Crystal	System	Method	Remark	Result
clean (100) surface of TiN	reaction MoCl5 → MoCl4* + Cl* at a full inhibitor layer of benzaldehyde (bound by benzaldehyde → benzaldehyde*; 2.2 per nm²), less one molecule per cell,, at a gas pressure of 10 Pa, in a 1.78 nm² simulation cell	transition-state theory on optB88-vdW//r²SCAN+rVV10	not checked against measurements; an unconfirmed saddle; its electronic state is in doubt; other bonds change too; the inhibitors move aside, over an unknown barrier; the product can fall back, so it assumes a further step that takes 1 s; with estimated vibrations	log10 of the site-normalised net rate (s⁻¹) at 250 °C, parallel reactions not considered 0.7; log10 of the site-normalised net rate (s⁻¹) at 400 °C, parallel reactions not considered 0.7; log10 of the site-normalised net rate (s⁻¹) at 550 °C, parallel reactions not considered 0.7
H–Si(110) (every top-layer Si singly H-terminated)	reaction Si-H* + MoOCl4 → Si-MoOCl3* + HCl, at a gas pressure of 10 Pa, in a 1.25 nm² simulation cell	transition-state theory on r²SCAN+rVV10	this method missed its lab check on sticking probabilities; a lower path may exist; a spin crossing wasn't calculated; an electron probably moves on adsorption; its electronic state is in doubt	log10 of the site-normalised net rate (s⁻¹) at 150 °C, parallel reactions not considered -7.2; log10 of the site-normalised net rate (s⁻¹) at 250 °C, parallel reactions not considered -5.4; log10 of the site-normalised net rate (s⁻¹) at 350 °C, parallel reactions not considered -4.2; log10 of the site-normalised net rate (s⁻¹) at 450 °C, parallel reactions not considered -3.2